Computed values

Calculations on P incorporated on the Bi sublattice in Aurivillius-phase SrBi₂Ta₂O₉ in Cmc2₁ with DD-RSH-CAM yield a d_NN(P–O) at q = +2 of 1.52 angstrom, a displacement of P from the lattice site in charge state +2 of 0.70 angstrom, a d_NN(P–O) at q = 0 of 1.48 angstrom and a displacement of P from the lattice site in charge state 0 of 0.71 angstrom.